First-principles data

Q: What does ωB97X-D3(BJ) give for gaseous GaH3(NHMe2)⁻ (doublet, in loosely held pieces, anion of: (dimethylamine)trihydridogallium) (remark: the ion is at best metastable)?
A: The minimum Ga-H distance is 1.621 angstrom and the gallium–nitrogen distance is 3.753 angstrom.

Task: estimate the PBE0-D3(BJ) result for gaseous [GaH2(vinyl)]2.
Answer: shortest Ga-H distance, centre to ligand 1.542 angstrom, longest Ga-H bond length, centre to ligand 1.747 angstrom, Ga-C bond length (central atom to ligand) 1.933 angstrom, q_IAO of the central Ga 0.52 e, Q_Bader of the central Ga 1.23 e and distance between the two central atoms 2.580 angstrom

Task: estimate the ωB97X-D3(BJ) result for gaseous GaH3(CO)⁺ (doublet, cation of: carbonyltrihydridogallium).
Answer: minimum center–ligand bond length r(Ga–H) 1.520 angstrom, longest Ga(center)–H(ligand) distance 1.645 angstrom, gallium–carbon distance 2.217 angstrom, smallest ∠(C–Ga–H) 98 °, widest C–Ga–H angle 107 ° and θ_min(H–Ga–H) 62 °

Task: estimate the ωB97X-D3(BJ) result for gaseous GaH3(OMe2)⁺ (doublet, cation of: (dimethyl ether)trihydridogallium).
Answer: minimum center–ligand bond length r(Ga–H) 1.529 angstrom, longest Ga(center)–H(ligand) distance 1.657 angstrom, gallium–oxygen distance 1.940 angstrom, θ_min(H–Ga–H) 63 °, maximum H-Ga-H angle 136 ° and smallest ∠(H–Ga–O) 102 °

Q: What does ωB97X-D3(BJ) give for gaseous GaH3(NCMe)⁺ (doublet, cation of: (acetonitrile)trihydridogallium)?
A: The minimum center–ligand bond length r(Ga–H) is 1.525 angstrom, the longest Ga(center)–H(ligand) distance is 1.652 angstrom, the gallium–nitrogen distance is 1.990 angstrom, the θ_min(H–Ga–H) is 60 °, the maximum H-Ga-H angle is 134 ° and the smallest ∠(H–Ga–N) is 103 °.

Q: What does PBE0-D3(BJ) give for gaseous GaH3(SMe2)?
A: The shortest Ga-H distance, centre to ligand is 1.561 angstrom, the longest Ga-H bond length, centre to ligand is 1.572 angstrom, the Ga-S bond length (central atom to ligand) is 2.481 angstrom, the q_IAO of the central Ga is 0.19 e and the Q_Bader of the central Ga is 1.14 e.

Q: What does ωB97X-D3(BJ) give for gaseous GaH2F⁺ (doublet, rearranged, cation of: fluorodihydridogallium)?
A: The minimum Ga-H distance is 1.608 angstrom and the gallium–fluorine distance is 2.226 angstrom.